Computed values

According to r2SCAN, Sc3Os/a-ZrO2 (remark: a learned potential made the glass; this method failed a lab check: effective work function on HfO₂) has an effective work function of the metal on the dielectric of 3.562 eV.
At the r2SCAN+rVV10 level, cesium (110) grown on lanthanum copper oxyselenide (100) shows a minimum distance across the interface d_min of 2.96 Å and an interface dipole barrier of -0.20 eV.
According to r2SCAN+rVV10 with HSE06 band edges, the vanadium (110)/monolayer palladium diselenide junction (remark: the sheet didn't stay whole; this method failed a lab check: a barrier's change between two contacts, against spectra) has an n-SBH of 1.105 eV and a p-SBH of 1.14 eV.
At the r2SCAN+rVV10 level, platinum diselenide (0001) grown on rhombohedral lanthanum aluminate (0001) (remark: this method failed a lab check: work of separation) shows a separation work of 0.34 J m⁻².
According to r2SCAN+rVV10, arsenic (0001) grown on zinc tin arsenide (101) (remark: this method failed a lab check: work of separation) has a separation work of 0.27 J m⁻².
At the r2SCAN level, crystalline W3YN4/a-ZrO2, with 7 O/nm² at the interface (remark: a learned potential made the glass; this method failed its lab check) shows an effective work function of the metal on the dielectric of 4.410 eV.
According to r2SCAN with HSE06 band edges, the silicon (001)–Lu5Si3 interface, with interfacial In (remark: this method failed its lab check) has an n-SBH of 0.27 eV and a p-SBH of 0.85 eV.
According to r2SCAN+rVV10, ScNi2 (110) grown on silicon (110) (remark: this method failed a lab check: work of separation) has a separation work of 4.13 J m⁻².